Computed values

- InGaAsBi (space group I212121, #24): PET-OMAD-S (machine-learned potential) V/N 30 Å³ per atom
- Fe2Co (space group P-3m1, #164), -1.5% (0001) biaxial strain: PET-OMat-S (machine-learned potential) V/N 11 Å³ per atom
- Mo2CuAl (space group P4/mmm, #123): SOGGA11 V/N 15 Å³ per atom
- BeZnS2 (space group P-4m2, #115), uniaxial strain ∥ [001]: -1.5%: LAK V/N 17 Å³ per atom
- ordered In0.5Ga0.5Te (space group P4/mmm, #123), at p = 1.5 GPa: AM05 V/N 26 Å³ per atom
- Be2SnGeP4 (space group I-4, #82): DFT (r2SCAN) V/N 19 Å³ per atom
- Ca2RhNiZn (space group Imm2, #44), at p = 6 GPa: hybrid DFT (HSE06) V/N 18 Å³ per atom
- MoSeTe (space group R3m, #160), +3% (0001) biaxial strain: r2SCAN+rVV10 V/N 24 Å³ per atom
- Ba2Ni2SnSbGe4 (space group Amm2): hybrid DFT (HSE06) V/N 22 Å³ per atom
- In3Al2P3As2 (space group R3m), at 1.5 GPa: hybrid DFT (HSE06) V/N 24 Å³ per atom
- PbSi7C8 (space group R3m): DFT (LDA) V/N 11 Å³ per atom
- ScZrSnC (space group P-6m2): hybrid DFT (HSE06) V/N 18 Å³ per atom